Calculated properties

## octafluorocyclobutane adsorbed on Si(111), with one H on each top Si atom, coverage 0.87 per nm², intact
ωB97M-V//r2SCAN+rVV10 results
remark: not checked against measurements
adsorption energy (negative if bound): -0.27 eV

## SiMe2(NMe2)2 adsorbed on dried amorphous SiO2, with strained, exposed Si and 1.4 free OH per nm², intact molecule, surface coverage 0.69 nm^-2
r2SCAN+rVV10 results
remark: this method missed its lab check; one small patch, and a learned potential made the glass; the surface is metastable, as it has a lower form
adsorption energy (negative if bound): -1.88 eV

## CH3C(CH3)O adsorbed on Ru(0001)
rev-vdW-DF2 results
remark: this method missed its lab check
adsorption energy (negative if bound): -1.09 eV
formation energy (against CH4(g), H2O(g) and H2(g)): 1.78 eV

## FNO on hydroxylated α-Al₂O₃(0001) with 15.3 bridging OH per nm², intact molecule, surface coverage 0.73 nm^-2
r2SCAN+rVV10 results
remark: not checked against measurements
adsorption energy (negative if bound): -0.65 eV

## MoOCl₄ on the (110) surface of molybdenum precovered with 5.3 hydrogen atoms per nm², surface cell area 1.12 nm²
rev-vdW-DF2 results
remark: this method missed its lab check on clean surfaces; an adsorbed state may be short-lived; it may split as it lands
adsorption energy (negative if bound): -5.84 eV
change in adsorption energy from the clean surface (positive if weaker): 0.24 eV

## adsorbed ZrCl₄ on a fluorinated monoclinic HfO₂ (1̄11) surface carrying 18.3 F atoms per nm², intact molecule, surface coverage 0.76 nm^-2
RPA@PBEsol//r2SCAN+rVV10 results
remark: not checked against measurements; partly dissociated, with a bond stretched by over 18%; the surface is metastable, as it has a lower form
adsorption energy (negative if bound): -0.78 eV